gas-phase [Co(tmeda)Cl2] + OH ⟶ [Co(CH3N(CH2)CH2CH2N(CH3)CH3)Cl2] + H2O, tmeda: tetramethylethylenediamine | PW6B95-D3(BJ)//ωB97X-D3(BJ) (remark: the same calculation in ωB97M-V missed its lab check on transition metals' reaction enthalpies; spin-contaminated) | reaction enthalpy at 298 K -137.5 kJ/mol
gas-phase reaction Ti(CH3CH(CH3)O)4 + HCl → Ti(CH3CH(CH3)O)3Cl + CH3CH(CH3)OH | PW6B95-D3(BJ)//ωB97X-D3(BJ) (remark: the same calculation in ωB97M-V missed its lab check on transition metals' reaction enthalpies) | reaction enthalpy at 298 K -27.2 kJ/mol
gas-phase silylation Ru(acac)2(CO)2 + SiH2Cl2 → Ru(SiHCl2)(acac)(CO)2 + Hacac, Hacac: acetylacetone (enol), acac: acetylacetonate | PW6B95-D3(BJ)//ωB97X-D3(BJ) (remark: not checked against measurements) | reaction enthalpy at 298 K -20.9 kJ/mol
the gas-phase silylation MoCp2Cl2 + SiH4 → Mo(SiH3)Cp2Cl + HCl | PBE0-D3(BJ)//ωB97X-D3(BJ) (remark: not checked against measurements) | reaction enthalpy at 298 K 3.1 kJ/mol
gas-phase reaction SiHCl2F + HF → SiHClF2 + HCl | ωB97M-V//ωB97X-D3(BJ) | reaction enthalpy at 298 K -54.0 kJ/mol | Gibbs energy of reaction at 100 °C and 1 bar -54.5 kJ/mol | Gibbs energy of reaction at 200 °C and 1 bar -54.5 kJ/mol | Gibbs energy of reaction at 300 °C and 1 bar -54.5 kJ/mol | Gibbs energy of reaction at 400 °C and 1 bar -54.5 kJ/mol
gas-phase reaction SiH2I2 + HN(CH3)2 → SiHI2N(CH3)2 + H2 | PW6B95-D3(BJ)//ωB97X-D3(BJ) | reaction enthalpy at 298 K -62.6 kJ/mol
gas-phase ligand exchange Ta((CH3)3CN)(N(CH3)2)3 + SiH(CH3)3 → TaH((CH3)3CN)(N(CH3)2)2 + Si(CH3)3(N(CH3)2) | ωB97M-V//ωB97X-D3(BJ) (remark: not checked against measurements) | reaction enthalpy at 298 K 30.9 kJ/mol | Gibbs energy of reaction at 100 °C and 1 bar 19.0 kJ/mol | Gibbs energy of reaction at 200 °C and 1 bar 15.7 kJ/mol | Gibbs energy of reaction at 300 °C and 1 bar 12.4 kJ/mol | Gibbs energy of reaction at 400 °C and 1 bar 9.1 kJ/mol
gas-phase silylation MnCp2 + SiH4 → Mn(SiH3)Cp + CpH | r²SCAN-D4//ωB97X-D3(BJ) (remark: not checked against measurements; a ground state's spin is unsure) | reaction enthalpy at 298 K 94.9 kJ/mol